- wurtzite AlN (P6_3mc), Na substituting for Al (Na_Al), total magnetic moment 1 μB for q = -1 and 0 μB for q = -2: HISS (remark: such values missed their lab check) reorganization energy in charge state -1, from the optimized geometry of charge state -2 0.87 eV, Huang–Rhys factor for lattice relaxation after the charge-state change -2 → -1, evaluated in charge state -1 13, ħω_eff, charge state q = -1, along the -1/-2 configuration coordinate 61 meV, reorganization energy in charge state -2, from the optimized geometry of charge state -1 0.93 eV, Huang–Rhys factor for lattice relaxation after the charge-state change -1 → -2, evaluated in charge state -2 13, ħω_eff, charge state q = -2, along the -1/-2 configuration coordinate 66 meV
- beta-Ga2O3 (C2/m), Co substituting for Ga (Co_Ga), Ga site surrounded by 6 O atoms averaging 2.00 Å away, m_tot(q = +1) = 1 μB, m_tot(q = 0) = 0 μB: HSE06 (remark: the spin is unsure; such values missed their lab check) reorganization energy in charge state +1, from the optimized geometry of charge state 0 0.68 eV, Huang–Rhys factor for lattice relaxation after the charge-state change 0 → +1, evaluated in charge state +1 11, ħω_eff, charge state q = +1, along the +1/0 configuration coordinate 52 meV, reorganization energy in charge state 0, from the optimized geometry of charge state +1 0.71 eV, Huang–Rhys factor for lattice relaxation after the charge-state change +1 → 0, evaluated in charge state 0 11, ħω_eff, charge state q = 0, along the +1/0 configuration coordinate 54 meV
- alpha-Al2O3 (R-3c), interstitial Cu, net spin 0 μB at charge +1 and 1 μB at charge 0: DD-r²SCAN (remark: one charge is never the lowest (negative U); such values missed their lab check) reorganization energy in charge state +1, from the optimized geometry of charge state 0 2.17 eV, Huang–Rhys factor for lattice relaxation after the charge-state change 0 → +1, evaluated in charge state +1 43, ħω_eff, charge state q = +1, along the +1/0 configuration coordinate 45 meV, ħω_eff, charge state q = 0, along the +1/0 configuration coordinate 46 meV, 0 K emission peak width (FWHM) for capture of a VBM hole by the 0 charge state 0.77 eV
- MgO (Fm-3m), C substituting for O (C_O), total magnetic moment 2 μB for q = 0 and 1 μB for q = -1: DD-r²SCAN (remark: from an extrapolated curve; such values missed their lab check) reorganization energy in charge state 0, from the optimized geometry of charge state -1 1.26 eV, Huang–Rhys factor for lattice relaxation after the charge-state change -1 → 0, evaluated in charge state 0 19
- rutile SnO2, Ag substituting for Sn (Ag_Sn), total magnetic moment 2 μB for q = -1 and 1 μB for q = -2: HSE06 (remark: such values missed their lab check) reorganization energy in charge state -1, from the optimized geometry of charge state -2 0.85 eV, Huang–Rhys factor for lattice relaxation after the charge-state change -2 → -1, evaluated in charge state -1 15, ħω_eff, charge state q = -1, along the -1/-2 configuration coordinate 49 meV, reorganization energy in charge state -2, from the optimized geometry of charge state -1 0.89 eV, Huang–Rhys factor for lattice relaxation after the charge-state change -1 → -2, evaluated in charge state -2 17, ħω_eff, charge state q = -2, along the -1/-2 configuration coordinate 46 meV
- InGaZnO4 (P2/m), Zn–vacancy complex (Zn_Ga–V_Ga), cation-ordered structure, total magnetic moment 4 μB for q = +2 and 3 μB for q = +1: DD-r²SCAN (remark: the same atoms are lower as another defect; such values missed their lab check) reorganization energy in charge state +2, from the optimized geometry of charge state +1 0.86 eV, Huang–Rhys factor for lattice relaxation after the charge-state change +1 → +2, evaluated in charge state +2 35, ħω_eff, charge state q = +2, along the +2/+1 configuration coordinate 19 meV, reorganization energy in charge state +1, from the optimized geometry of charge state +2 1.29 eV, Huang–Rhys factor for lattice relaxation after the charge-state change +2 → +1, evaluated in charge state +1 40, ħω_eff, charge state q = +1, along the +2/+1 configuration coordinate 28 meV
- α-quartz SiO2 (P3_221), Mg–P complex (Mg_Si–P_Si), total magnetic moment 1 μB for q = -2 and 0 μB for q = -3: HISS (remark: one charge is never the lowest (negative U); the pair isn't bound at some charges; an unsure charge correction; such values missed their lab check) reorganization energy in charge state -2, from the optimized geometry of charge state -3 3.12 eV, reorganization energy in charge state -3, from the optimized geometry of charge state -2 3.04 eV
- hexagonal GeO2, Ge monovacancy (V_Ge), net spin moment: 1 μB for charge -1, 0 μB for charge -2, metastable defect configuration for charge -1: HSE06 (remark: one charge is never the lowest (negative U); such values missed their lab check) reorganization energy in charge state -2, from the optimized geometry of charge state -1 1.76 eV
- cubic diamond (C), divacancy (V_C–V_C), total magnetic moment 0 μB for q = +2 and 1 μB for q = +1: r²SCAN (remark: one charge would lose its carrier to a band; such values missed their lab check) reorganization energy in charge state +2, from the optimized geometry of charge state +1 0.08 eV, Huang–Rhys factor for lattice relaxation after the charge-state change +1 → +2, evaluated in charge state +2 1.2, ħω_eff, charge state q = +2, along the +2/+1 configuration coordinate 70 meV, reorganization energy in charge state +1, from the optimized geometry of charge state +2 0.09 eV, Huang–Rhys factor for lattice relaxation after the charge-state change +2 → +1, evaluated in charge state +1 1.2, ħω_eff, charge state q = +1, along the +2/+1 configuration coordinate 71 meV
- 4H-SiC (P63mc), S on C's site next to a vacancy of Si, on the hexagonal site of C and the quasi-cubic site of Si, net spin 2 μB at charge 0 and 1 μB at charge -1: r²SCAN (remark: the spin is unsure; such values missed their lab check) reorganization energy in charge state 0, from the optimized geometry of charge state -1 0.29 eV, Huang–Rhys factor for lattice relaxation after the charge-state change -1 → 0, evaluated in charge state 0 4.4, ħω_eff, charge state q = 0, along the 0/-1 configuration coordinate 54 meV, reorganization energy in charge state -1, from the optimized geometry of charge state 0 0.27 eV, Huang–Rhys factor for lattice relaxation after the charge-state change 0 → -1, evaluated in charge state -1 3.8, ħω_eff, charge state q = -1, along the 0/-1 configuration coordinate 58 meV
- diamond cubic Si (Fd-3m), Ge–S complex (Ge_Si–S_Si), total magnetic moment 1 μB for q = +1 and 0 μB for q = 0: r²SCAN (remark: such values missed their lab check) reorganization energy in charge state +1, from the optimized geometry of charge state 0 0.02 eV, Huang–Rhys factor for lattice relaxation after the charge-state change 0 → +1, evaluated in charge state +1 1.2, ħω_eff, charge state q = +1, along the +1/0 configuration coordinate 19 meV, reorganization energy in charge state 0, from the optimized geometry of charge state +1 0.03 eV, Huang–Rhys factor for lattice relaxation after the charge-state change +1 → 0, evaluated in charge state 0 1.6, ħω_eff, charge state q = 0, along the +1/0 configuration coordinate 18 meV
- monoclinic HfO2 (P21/c), interstitial Fe, net spin 2 μB at charge 0 and 1 μB at charge -1: DD-r²SCAN (remark: a lower electronic state was found; such values missed their lab check) reorganization energy in charge state 0, from the optimized geometry of charge state -1 0.85 eV, Huang–Rhys factor for lattice relaxation after the charge-state change -1 → 0, evaluated in charge state 0 32, ħω_eff, charge state q = 0, along the 0/-1 configuration coordinate 20 meV, reorganization energy in charge state -1, from the optimized geometry of charge state 0 1.10 eV, Huang–Rhys factor for lattice relaxation after the charge-state change 0 → -1, evaluated in charge state -1 36, ħω_eff, charge state q = -1, along the 0/-1 configuration coordinate 25 meV